Computed values

PBEsol on HSE06 geometries gives Nb on Zr's site next to Y on Zr's site in monoclinic ZrO2 (space group P21/c) (charge -1, spin 1/2, about C1 symmetry, nucleus: Zr with 7 O at 2.05 to 2.28 Å, 3.42 Å from the atom with the most spin) (remark: not checked against measurements) a ⁹¹Zr nuclear quadrupole coupling constant (NQCC) of -22.4 MHz. DD-PBE0 on HSE06 geometries gives N on O's site next to Sc on Hf's site in HfZrO4 (space group Pc) (polar orthorhombic phase, Hf and Zr in alternate (001) planes, charge +3, spin 1/2, on the O site with 2 Hf and 1 Zr at a mean 2.11 Å, about C1 symmetry, nucleus: Zr with 7 O at 2.09 to 2.31 Å, 3.06 Å from the atom with the most spin) a ⁹¹Zr nuclear quadrupole coupling constant (NQCC) of -42.9 MHz and a N↑ − N↓ in the atom's Voronoi cell of 0.010 electrons.